1. nitrided SiO2 on 4H-SiC(11-20), C atom (bonded to 4 Si at 1.87 to 1.90 Å; 2.2 Å into the 4H-SiC from the interface) in a stack: HSE06 ΔSCF (remark: atoms' shifts narrowly missed their lab check; one small model of the interface) C 1s binding energy shift relative to the average inside the 4H-SiC 0.16 eV
2. amorphous In-Ga oxide (In:Ga = 3:1), In atom (bonded to 6 O; to 5 O without the defect; 3.04 Å from the defect) at an O vacancy holding two H (charge +2; as one H on metal and a hydroxyl; the missing O was bonded to 1 In and 2 Ga; nearest metals In at 1.8 Å, Ga at 1.8 Å, Ga at 2.7 Å, Ga at 2.9 Å and Ga at 3.5 Å): HSE06 on r2SCAN geometries (remark: such values missed their lab check, which had only other elements; a learned potential made the glass; the sign means little, as η is near 1) ¹¹⁵In quadrupole coupling C_Q (eQV_zz/h) 196 MHz
3. Ba-alloyed SrTiO$_3$ perovskite with 1 Ba on the Sr sublattice per 4 formula units, Pm phase, (111) thin film with -2% in-plane biaxial strain: DFT-PBEsol (remark: not checked against measurements; for one orientation of the dopants) lowest optical phonon frequency ω(Γ) for the 20-atom cell with no LO-TO correction 41 cm^-1, highest long-wavelength optical phonon frequency (20-atom cell, no longitudinal-transverse splitting) 840 cm^-1
4. fluorinated ZnO(10$\bar{1}$0) in the wurtzite structure, 11.9×10¹⁴ F/cm², reaction Zn* + 2 F* + 2 CH3OH(g) → Zn vacancy + Zn(OCH3)2(g) + 2 HF(g) at a top Zn atom (originally bonded to 4 F and 1 O), periodic surface cell, 1.34 nm² in area: rev-vdW-DF2//r2SCAN+rVV10 (remark: r2SCAN+rVV10 missed its lab check on which materials etch; the surface is metastable, as it has a lower form) overall reaction energy, normalised to the number of atoms removed 2.93 eV
5. gas-phase electron–GaH(OH) collision process yielding the Ga(OH)⁺ fragment ion, a neutral H atom and 2 free electrons: PBE0-D3(BJ)//ωB97X-D3(BJ) (remark: not checked against measurements) thermodynamic threshold energy at 0 K 10.55 eV
6. one added water molecule (whole or as two hydroxyls) in amorphous Ga-Zn oxide (Ga:Zn = 1:1), at a site beside a void where it rests at charge 0 as two hydroxyls, with O bonded to Ga at 1.85 Å, Zn at 1.99 Å, Zn at 2.49 Å, and O bonded to Ga at 1.98 Å, Zn at 2.01 Å, Zn at 2.09 Å: HISS (remark: a learned potential made the glass; not checked against measurements, and a related check on crystals missed; one site in one model; includes a lasting rearrangement of the glass) energy difference ΔE (two hydroxyls minus intact molecule) -0.36 eV
7. AlN (wurtzite), Lu content 16.7% of cation sites, (0001) film, -1% biaxial strain, one Al$_{40}$Lu$_8$N$_{48}$ SQS: r2SCAN+rVV10 (remark: this method missed its lab check) basal-plane high-frequency permittivity ε$_∞$,11, 3 ∥ c 4.62, optical dielectric constant along the c-axis 4.81
8. gaseous Ag(dmae), name: (2-dimethylaminoethoxo)silver: binary-encounter-Bethe (BEB) theory on Hartree-Fock orbitals with an ωB97M-V threshold (remark: not checked against measurements; Hartree-Fock's electronic state may differ from DFT's) total cross section for ionization by electron impact at 50 eV 18.1 Å², total cross section for ionization by electron impact at 70 eV 19.6 Å², total cross section for ionization by electron impact at 100 eV 19.6 Å², total cross section for ionization by electron impact at 200 eV 16.2 Å², total cross section for ionization by electron impact at 500 eV 9.85 Å², total cross section for ionization by electron impact at 1000 eV 6.06 Å²
9. (101)-oriented alpha-cristobalite SiO$_2$ with 4.9 Q3 Si-OH surface sites per nm², band of the bend of OH bonded to Si (mixed with the bend of CH bonded to two C and Ru; 2 modes per cell) at the reacting site after the step O-H* + Ru(EtCp)(dmpd) → O-Ru(EtCp)* + Hdmpd (dmpd = 2,4-dimethylpentadienyl), computational cell 1.6 nm² in area: DFT-PBEsol (remark: not checked against measurements; the product may have lower forms) IR band intensity per simulation cell (electric field along the surface normal) 36 km/mol
10. the gas-phase dissociation InCl3(py) → InCl2(py) + Cl, py: pyridine: PBE0-D3(BJ)//ωB97X-D3(BJ) (remark: not checked against measurements) bond dissociation energy D_0 3.96 eV
11. the second transition state in the aqueous cleavage of the Si-N bond of Si(NH2)3-N(SiH3)2 (a cluster model of silicon nitride) by HF with HCl, 3 further explicit waters, etchant at 1 mol/L, its parts already together, associative path; at this point: 2 H transfers: B3LYP-D4/C-PCM Si–N distance to the leaving group 1.741 Å, imag. freq. (abs. value) 511 cm^-1
12. aluminium antimonide (No. 216), Shockley partial of 30° character, Burgers vector 1/6⟨112⟩, line along ⟨110⟩, glide plane (111), core structure: glide set, with its core atoms paired along the line, dipole array with cores 21 Å apart: DFT-r2SCAN (remark: not checked against measurements) E$_{core}$ (r$_c$ = b, mean of Al and Sb cores) 0.116 eV/Å, average line energy of the Al- and Sb-terminated dislocation cores, sum of core, elastic strain and fault terms 0.322 eV/Å, prelogarithmic factor Kb²/4π 0.107 eV/Å, dislocation excess volume per unit length (average of Al and Sb cores) 1.4 Å³/Å